DFT results

## otherwise hydrogen-terminated Ge(110) surface, reaction GeH3CH3(g) → GeH2CH3* + H* (dissociative adsorption) at two bonded surface atoms (bare Ge and bare Ge), 1.36 nm² cell
transition-state theory on rev-vdW-DF2//r2SCAN+rVV10 results
remark: r2SCAN+rVV10 missed its lab check on barriers
log10(rate/s⁻¹) per free site from the gas at 1 Torr, 300 °C: -2.7
log10(rate/s⁻¹) per free site from the gas at 1 Torr, 400 °C: -2.0
log10(rate/s⁻¹) per free site from the gas at 1 Torr, 500 °C: -1.5
log10 k_ads→TS (k in s⁻¹) at 300 °C: 5.1
log10 k_ads→TS (k in s⁻¹) at 400 °C: 6.1
log10 k_ads→TS (k in s⁻¹) at 500 °C: 6.9

## 3R-MoS2 (space group R3m, No. 160), Ge incorporated on the Mo sublattice (GeMo)
r2SCAN+rVV10 with HSE06 band edges results
remark: such peaks were too low in GaN
free-to-bound emission peak (radiative hole capture, initial q = -2): 0.76 eV

## wurtzite GaN (space group P63mc, No. 186), vacancy on the Ga sublattice (VGa), charge -1, spin 1, about Cs symmetry, nucleus: Ga with 4 N at 1.92 to 1.95 Å, 1.93 Å from the atom with the most spin, mean of 2 alike
HSE results
remark: the isotropic part lacks core polarization
gallium-69 hyperfine parameter along the principal axis of weakest coupling: -45.5 MHz
intermediate-magnitude principal value of the ⁶⁹Ga hyperfine tensor: -49.7 MHz
gallium-69 hyperfine parameter along the principal axis of strongest coupling: -51.2 MHz

## polar orthorhombic (Pca21) HfO2 with La on 3.12% of the cation sites and Ta on 3.12% of the cation sites, stress-free, one quasi-random Hf30LaTaO64 cell
r2SCAN+rVV10 results
V per cation: 33.43 Å3
average polar anion displacement relative to the fluorite structure: 0.285 Å

## substitutional Mo atom in the top layer of Ti(0001)
rev-vdW-DF2 results
remark: this method missed its lab check on pure metals; magnetic, but relaxed without spin
E_sub (Mo replacing Ti, solid Mo and Ti as references): 0.27 eV

## O vacancy decorated with NH near the interface of amorphous Al2O3 on amorphous InGaZnO4, 1.5 Å into the amorphous InGaZnO4 from interface 1
HSE results
remark: one site in one model
net spin magnetic moment in charge state +1: 1 μ_B
peak single-atom spin from Hirshfeld population analysis, on N, in the +1 charge state: 0.73 μ_B

## α-Al2O3 (space group R-3c), Cu on Al's site, charge +1, spin 1/2, about C1 symmetry, nucleus: O with 3 Al at 1.85 to 1.97 Å and 1 Cu at 1.94 Å, 1.94 Å from the atom with the most spin
PBEsol on HSE06 geometries results
¹⁷O A_iso: -34.8 MHz
anisotropic ¹⁷O hyperfine coupling constant b (A∥ = a + 2b): -25.2 MHz
¹⁷O NQCC: -4.92 MHz
spin density integrated over the atom's Voronoi cell: 0.151 electrons

## Si0.5Ge0.5(100), with OH on each dimer's Si and H on its Ge, on alternate sides of the row, removal of one surface atom as GeH(g), 1.23 nm² cell
r2SCAN+rVV10 results
remark: not checked against measurements; an upper bound; one random arrangement of the alloy
lowest-energy removal cost among the sites examined, any ligands taken off the surface: 5.80 eV

## the gas-phase dissociation Al(allyl)⁺ (rearranged) → Al⁺ + allyl
ωB97M-V//ωB97X-D3(BJ) results
remark: not checked against measurements
energy of dissociation at 0 K: 0.89 eV

## isolated system of one neutral niobium atom and one neutral indium atom, lowest electronic state found, relative to the separate atoms
scalar-relativistic CCSD(T) results
remark: not checked against measurements
pair potential V(r) at r = 1.5 Å: 30.68 eV
pair potential V(r) at r = 1.6 Å: 20.64 eV
pair potential V(r) at r = 2 Å: 3.176 eV
pair potential V(r) at r = 2.2 Å: 0.192 eV
pair potential V(r) at r = 2.4 Å: -1.148 eV

## amorphous InGaZnO4 generated with a cooling rate of 270 K/ps, Zn atom (bonded to 4 O and 1 H; to 4 O without the defect; 1.72 Å from the defect) at an O vacancy holding two H (charge +2; as one H on metal and a hydroxyl; the missing O was bonded to 3 Zn; nearest metals Zn at 1.8 Å, Zn at 2.2 Å, Zn at 2.5 Å, Zn at 3.2 Å and In at 3.7 Å)
r²SCAN results
remark: such values missed their lab check; a learned potential made the glass
⁶⁷Zn NMR quadrupolar coupling parameter C_Q: 12.3 MHz
quadrupole asymmetry parameter η: 0.82

## Si at the Σ9 symmetric tilt grain boundary with [1-10] tilt axis and (221) habit plane in fcc Rh, substituting for Rh 1.7 Å from the boundary plane, one solute atom per 0.87 nm²
r²SCAN results
remark: this method missed its lab check
energy of the segregated solute minus that of the solute on a substitutional site in bulk Rh: -0.04 eV

## short-circuited Hf/wz-Al0.67Sc0.33N/Hf heterostructure with all layers (0001)-oriented, 8 cation planes thick, ordered alloy with zigzag chains of the rarer cation, hcp Hf strained to fit the film, single domain
HSE06 band edges on the r2SCAN+rVV10 line-up results
remark: this method missed its lab check; an interface reacted; a band edge is near the Fermi level in r2SCAN+rVV10, so carriers may spill into the film
n-type Schottky barrier with polarisation pointing away from the interface: 0.45 eV
electron SBH at the interface on the head side of the polarization vector: 1.20 eV
hole Schottky barrier height with polarization pointing away from the interface: 3.65 eV
p-type Schottky barrier with polarisation pointing towards the interface: 2.91 eV

## gas-phase dissociative electron attachment e⁻ + GaCl2(OMe) → GaCl2⁻ + OCH3
ωB97M-V//ωB97X-D3(BJ) results
remark: not checked against measurements
0 K thermochemical limit for the reaction: 0.46 eV

## clean (001) surface of C54-type TiSi2, tricarbonyl(trimethylenemethane)ruthenium adsorbed on a full inhibitor layer of pyridine (bound by pyridine → C5H4N* + H*; 3.8 per nm²), 1.57 nm² cell, gas at 10 Pa
transition-state theory on rev-vdW-DF2//r2SCAN+rVV10 results
remark: not checked against measurements; the slab has a lower form; with estimated vibrations
log10 of the equilibrium fractional coverage of the molecular (non-dissociated) precursor state at 250 °C, ignoring its reactions: -8.9

## wurtzite Al0.83Sc0.17N with La on 2.08% of the cation sites, stress-free, one quasi-random Al39Sc8LaN48 cell, lowest unconstrained path found for polarization reversal in 48 formula units
HSE06 on r2SCAN+rVV10 geometries results
theoretical bandgap (at the transition state): 4.36 eV

## gas-phase reaction HfCl3(hmds) → HfCl3 + hmds, hmds: bis(trimethylsilyl)amido
PBE0-D3(BJ) results
remark: not checked against measurements
bond strength as the dissociation enthalpy at T = 298 K: 468.0 kJ/mol
entropy change of the reaction at 298 K and 1 bar: 214 J/(mol K)

## amorphous form of Ga2O3, O atom (neighbours Ga at 1.85 Å (which has 4 O), Ga at 1.98 Å (5 O), Ga at 2.02 Å (4 O); 2.79 Å from the defect) at an O vacancy holding one H (charge 0; as H on metal; the missing O was bonded to 3 Ga; nearest metals Ga at 1.8 Å, Ga at 2.0 Å, Ga at 2.1 Å, Ga at 3.2 Å and Ga at 3.4 Å)
r²SCAN results
remark: not checked against measurements; a learned potential made the glass; this form is never the stable one in HSE06
Fermi contact coupling A_iso of ¹⁷O: -102 MHz
oxygen-17 principal hyperfine parameter A of smallest magnitude: -74.0 MHz
principal value of A(¹⁷O) with the second-largest magnitude: -75.0 MHz
largest-magnitude ¹⁷O A-tensor principal component: -157 MHz

## anatase polymorph of TiO2 with substitution of 1 Ti by Sr and 2 O by F in every 16 formula units, lowest arrangement found, stress-free, space group P-4m2
r2SCAN+rVV10 results
remark: not checked against measurements
average distance from Ti to its bonded neighbors: 1.936 Å
Ti effective coordination number: 5.8
average distance from Sr to its bonded neighbors: 2.406 Å
Sr effective coordination number: 6

## β-phase Si3N4(0001) with 6.0 NH2 and 6.0 NH per square nanometre and HfF4 adsorbed on it, coverage 0.67 per nm², intact
r2SCAN+rVV10 results
shortest interfacial Hf-N bond, adsorbate Hf to substrate N: 2.25 Å
shortest H-bond distance r(H···F), surface N-H donor: 2.13 Å
largest change in hafnium-fluorine bond length on adsorption: 0.079 Å

## B2 RuAl, Y incorporated on the Ru sublattice (YRu)
GGA-PBEsol results
remark: not checked against measurements
principal value of the isotropic elastic dipole tensor, P (positive = expansive): 18.7 eV

## Ru(0001)-p(2×2)-O (θ = 1/4, hcp sites), C atom (bonded to 3 H and C; 4.5 Å above the adsorbate-free surface's top heavy atom) of intact adsorbed acetylacetone (enol), coverage 0.99 per nm²
r2SCAN ΔSCF on r2SCAN+rVV10 geometries results
remark: not checked against measurements; the hole is probably overscreened in this small cell; a charge-transfer final state, so the main line may lie higher
core-level C 1s binding-energy shift (relative to C bonded to 3 H and C in gaseous Hacac, 1.49 Å from its heavy neighbour, after adding the adsorbate-free surface's work function): -0.06 eV
final-state (screening) part of the C 1s shift (relative to C bonded to 3 H and C in gaseous Hacac, 1.49 Å from its heavy neighbour, after adding the adsorbate-free surface's work function): -1.43 eV

## gaseous Mo(SiH3O)2Br2
ωB97M-V//ωB97X-D3(BJ) results
spin multiplicity M of the ground electronic state: 3

## TaC (space group Fm-3m, No. 225), Au incorporated on the Ta sublattice (AuTa)
optB86b-vdW on r2SCAN geometries results
remark: not checked against measurements
Au impurity formation energy, referenced to bulk Au and bulk Ta: 6.81 eV

## (111)-oriented Al3Sc with Al(CH3CH(CH2)CH3)2I adsorbed on its Al/Sc-terminated surface
detailed balance with unit sticking on rev-vdW-DF2 results
remark: this method missed its lab check on binding energies; an adsorbate has partly split; some starts fell apart, so it may be short-lived
lg(k_des/s⁻¹) at T = 200 °C: -2.7
lg(k_des/s⁻¹) at T = 300 °C: 1.0
lg(k_des/s⁻¹) at T = 400 °C: 3.6

## Ta(NH2)I3 adsorbed on N-terminated ε-TaN(10-11)
rev-vdW-DF2 results
remark: some starts fell apart, so it may be short-lived
maximum N–H bond distance in the adsorbate: 1.03 Å

## the gas-phase ligand exchange ZnCl2 + Si2H6 → ZnHCl + SiH3SiH2Cl
ωB97M-V//ωB97X-D3(BJ) results
Eckart transmission coefficient for the highest-energy transition state at 100 °C: 1.1
Eckart transmission coefficient for the highest-energy transition state at 200 °C: 1
Eckart transmission coefficient for the highest-energy transition state at 300 °C: 1
Eckart transmission coefficient for the highest-energy transition state at 400 °C: 1

## Bi-doped monoclinic ZrO2 (P21/c) with Bi on 18.8% of cation sites and charge-compensating vacancies on 4.69% of O sites, stress-free, one quasi-random Zr26Bi6O61 cell
GGA-PBEsol results
remark: not checked against measurements; a more distorted form of the stress-free polar phase is lower
ΔE relative to the polar Pca2_1 phase: -3.1 meV per formula unit

## amorphous Ta36Si14N50 with one Ta atom replaced by Nb, mean over sites
r²SCAN results
remark: not checked against measurements; a learned potential made the glass; only 1 site gave a value
site-substitution energy against elemental bulk Nb and Ta: 0.03 eV

## α-quartz SiO2 (space group P3221, No. 154), Ga incorporated on the Si sublattice (GaSi), charge 0, spin 1/2, about C1 symmetry, nucleus: Si with 4 O at 1.59 to 1.69 Å, 1.69 Å from the atom with the most spin
HSE results
remark: HSE06, which gave the structure, may spread the hole too far
spin density integrated over the atom's Voronoi cell: -0.010 electrons
net s-electron spin within the atom's projector augmented-wave sphere: -0.004 electrons
net p-electron spin within the atom's projector augmented-wave sphere: -0.010 electrons
integrated d spin density inside the atomic PAW sphere: -0.001 electrons

## a free-standing (0001) film of 4 cation layers cut from hexagonal (P-3m1) La2O3, indexed on a 3.9 × 3.9 × 6.1 Å cell, in-plane lattice relaxed, with areas as cut, bare
r2SCAN+rVV10 results
remark: not checked against measurements
lower principal in-plane strain from the bulk's lattice (positive if tensile): -1.90 %
higher principal in-plane strain from the bulk's lattice (positive if tensile): -1.83 %
energy gained by relaxing the in-plane lattice: 24.4 meV per cation

## gas-phase reaction CuCl → Cu + Cl
ωB97M-V//PBE0-D3(BJ) in PySCF results
reaction enthalpy at 298 K: 370.5 kJ/mol